Calculated properties

La₂W₃O₁₂ (C2/c, No. 15), temperature: 300 / Boltzmann equation in r2SCAN+U / mean fractional phonon linewidth ⟨Γ/ω⟩ at T = 300 K from r²SCAN+U 2.8 % / proportion of κ_lat carried by intermode tunnelling at 300 K calculated with r2SCAN+U 21 %
Rb₄Pd (Cmcm, No. 63) / r2SCAN+rVV10 / shear modulus G 2 GPa / Young modulus 6 GPa
LiHfPdIn (F-43m) / r2SCAN meta-GGA / crystallographic density Dx 9.97 g/cm³ / formation energy ΔEcp relative to the most competing phases -14 meV/atom / cohesive energy 4.19 eV/atom
K₃C₄S (P3̄m1, No. 164) / r2SCAN+rVV10 / magnetization M 0.00 Bohr magnetons per atom
Sr3AgHBrF3 (Imm2) / r2SCAN meta-GGA (remark: or more) / electron effective mass in the heaviest direction 50 m_0 / effective hole mass mh* along the direction of largest mass 50 m_0
Li₃Sc₂Al₁₅ (R3̄m, No. 166) / r2SCAN meta-GGA / spectral bandwidth of optical hyperbolicity 0.00 eV / chroma in the L*a*b* color space 1 / lightness in CIE L*a*b* colour space 88 / a* (redness/greenness) -1 / CIELAB b* -1 / smallest eigenvalue of the plasma frequency tensor 5.07 eV
HgZnSi2As4 (I-4) / r2SCAN meta-GGA / formation energy -0.15 eV/atom
CoNiSi₄(102) (I4₁/amd, No. 141), without spin polarization / r2SCAN meta-GGA / surface formation energy 1.75 J/m^2